Computed values

Compound	System	Functional	Remark	Result
amorphous InGaZnO4 of low density (5.53 g/cm³)	O atom (neighbours Ga at 1.88 Å (which has 4 O), Ga at 1.91 Å (4 O), Zn at 2.06 Å (4 O), Zn at 2.40 Å (4 O); 2.29 Å from the defect) at an O vacancy (charge 0; the missing O was bonded to 1 In, 1 Ga and 1 Zn; nearest metals Zn at 2.2 Å, In at 2.2 Å, Ga at 2.6 Å, Zn at 3.2 Å and Zn at 3.3 Å)	r2SCAN ΔSCF	not checked against measurements; a learned potential made the glass; it may ionize in a larger cell	O 1s chemical shift in binding energy, referenced to the average of all O sites in the defect-free film 1.25 eV
dissociation step *CCC → *C2 + *C on the (110) facet of NiAl terminated by both Al and Ni	-	RPBE//rev-vdW-DF2	-	transition-state energy relative to the adsorbed reactant 1.18 eV
(Ca, Ta)-codoped w-AlN with Ca on 25% and Ta on 12.5% of cation sites	zero stress, one Al30Ca12Ta6N48 special quasirandom structure (SQS)	r2SCAN+rVV10	-	average Z*_Born(N) for directions perpendicular to c -2.70 e; average cc component of the Born effective charge tensor of N -2.81 e
Si–O bond cleavage in the low-k organosilicate cluster model Si(OSiH3)2(CH3)–OSiH3 by HF2⁻ with NH4⁺ in aqueous solution	explicit solvation by 3 extra waters, 1 molar etchant in preassociated form, associative channel	ωB97M-V/C-PCM//B3LYP-D4	this method missed its lab check	relative Gibbs energy of the pre-reactive complex (25 °C, separated reactants as zero) 42.3 kJ/mol; ΔG of the adduct intermediate with respect to the separate reactants at 25 °C 73.1 kJ/mol; ΔG(separated reactants → product complex) at 25 °C 47.6 kJ/mol